At the SevenNet-0+D3(BJ) (machine-learned potential) level, trigonal GaYN<sub>2</sub> in P3m1, trigonal (remark: doubtful: it relaxed to a cell whose proportions differ from the given one's by over 8%; without LO-TO splitting) shows a highest zone-center phonon of 524 cm-1.